CdHgSSe [Pmm2]; PET-OMAD-S (machine-learned potential); formation enthalpy -0.4 eV/atom
Pt8Mn [I4/mmm]; r²SCAN+rVV10; net magnetization 0.6 μB/atom
TiZnLu2O6 [R-3], in the unit cell of La2ZnTiO6; DFT-PBEsol; static ε_r 42
TlWOI3Br [Cm]; rVV10; mean atomic volume 31 Å3/atom